| Crystal | System | Method | Remark | Result |
|---|---|---|---|---|
| vapor-phase SiH₄ addition to MoO₂I₂ producing MoO(SiH₃)(OH)I₂ | - | transition-state theory with Eckart tunneling on PBE0-D3(BJ)//ωB97X-D3(BJ) | not checked against measurements; may be far slower at low pressure | log10 of the rate constant in cm³ molecule⁻¹ s⁻¹ (100 °C, high-pressure limit) -34.6; log10 of the rate constant in cm³ molecule⁻¹ s⁻¹ (200 °C, high-pressure limit) -30.2; log10 of the rate constant in cm³ molecule⁻¹ s⁻¹ (300 °C, high-pressure limit) -27.2; log10 of the rate constant in cm³ molecule⁻¹ s⁻¹ (400 °C, high-pressure limit) -25.1 |
| gas-phase reaction CoCp(CO)2 + Si(NH2)4 → Co(NHSi(NH2)3)(CO)2 + CpH | second reactant: a molecular model of an amino group; surface modeled: silicon nitride | transition-state theory with Eckart tunneling on PBE0-D3(BJ)//ωB97X-D3(BJ) | not checked against measurements; another of the model's groups binds in the highest saddle, which may lie too low; needs a change of spin, so may be far slower | log10 of the rate constant in cm³ molecule⁻¹ s⁻¹ (100 °C, triplet path, high-pressure limit) -30.3; log10 of the rate constant in cm³ molecule⁻¹ s⁻¹ (200 °C, triplet path, high-pressure limit) -26.9; log10 of the rate constant in cm³ molecule⁻¹ s⁻¹ (300 °C, triplet path, high-pressure limit) -24.6; log10 of the rate constant in cm³ molecule⁻¹ s⁻¹ (400 °C, triplet path, high-pressure limit) -23.0 |
| TiBr₄ + SiH₂Cl₂ → Ti(SiHCl₂)Br₃ + HBr (silylation, gas phase) | - | transition-state theory with Eckart tunneling on r²SCAN-D4//ωB97X-D3(BJ) | not checked against measurements | log10 of the rate constant in cm³ molecule⁻¹ s⁻¹ (100 °C, high-pressure limit) -40.4; log10 of the rate constant in cm³ molecule⁻¹ s⁻¹ (200 °C, high-pressure limit) -34.8; log10 of the rate constant in cm³ molecule⁻¹ s⁻¹ (300 °C, high-pressure limit) -31.1; log10 of the rate constant in cm³ molecule⁻¹ s⁻¹ (400 °C, high-pressure limit) -28.5 |
| gas-phase reaction Al(CH3CH(CH3)O)(CH3)2 + Si(OCH3)(OSiH3)3 → Al(OSi(OSiH3)3)(CH3CH(CH3)O)(CH3) + C2H6 | second reactant: a molecular model of a methoxy group; surface modeled: silica | transition-state theory with Eckart tunneling on r²SCAN-D4//ωB97X-D3(BJ) | not checked against measurements | log10 of the rate constant in cm³ molecule⁻¹ s⁻¹ (100 °C, high-pressure limit) -37.2; log10 of the rate constant in cm³ molecule⁻¹ s⁻¹ (200 °C, high-pressure limit) -33.3; log10 of the rate constant in cm³ molecule⁻¹ s⁻¹ (300 °C, high-pressure limit) -30.6; log10 of the rate constant in cm³ molecule⁻¹ s⁻¹ (400 °C, high-pressure limit) -28.7 |